Simulation summary

Q: What does HSE06 give for trigonal Hf3Zr4TaN8 (space group P3m1) (remark: doubtful: it includes the strain energy of another functional's geometry)?
A: The E_f is -1.8 eV per atom.

Q: What does HSE06 give for the Ca_Ba defect (site 2 of 2) in trigonal Ba3Fe2AlO9 (space group P-3m1) (substitution level 1/9)?
A: The DOS within ~0.4 eV of EF is 0.126 states/eV per atom, the spin polarization P close to the Fermi level is 33.47 %, the net magnetic moment of the simulation cell (spin only) is 21 Bohr magnetons and the highest spin moment of any atom is 3.963 Bohr magnetons.

Task: estimate the HISS result for a (010) slab of monoclinic Sr4SbBr5 (space group C2/m) (4.6 Å slab).
Answer: calculated band gap Eg 2.3 eV

Task: estimate the SOGGA result for a (11-20) slab of trigonal La3GeS2 (space group P-3m1) (4.2 Å slab).
Answer: calculated band gap Eg 0.0 eV